Simulation summary

## ordered K0.5Li0.5TaO3 (R3), at 3 gigapascals
HSE06@PBE results
calculated lowest direct band-gap energy E_dir: 4.817 eV

## Pb2SeTe (P4/mmm)
GGA-PBE results
volume per atom: 33.2 Å³/atom

## YHfC4 (Pmmm), +1% biaxial strain in (001), no Poisson relaxation
revPBE results
calculated VBM–CBM gap: 0.00 eV

## ordered W0.5Mo0.5N (P3m1)
GGA-PBE results
lowest q = 0 optical phonon frequency ν_opt (minus sign if imaginary): 94.66 cm^-1

## L12 NbCo3 (Pm-3m)
MACE-MPA-0 (machine-learned potential) results
E_f: -0.15 eV/atom
measured: NbCo3 (phase not stated): formation enthalpy -14.1 kcal/mol (298 K)

## CsLiTe2 (P63/mmc), at 1.5 GPa
GGA-PBEsol results
lowest q = 0 optical phonon frequency ν_opt (minus sign if imaginary): -36.82 cm^-1

## BiP, 2D slab
GGA-PBE results
remark: doubtful
vacuum work function: 3.66 eV

## Cd2Ta2O7 (Fd-3m), under uniaxial strain of +2% in the [110] direction
HSE06@PBE results
calculated lowest direct band-gap energy E_dir: 4.014 eV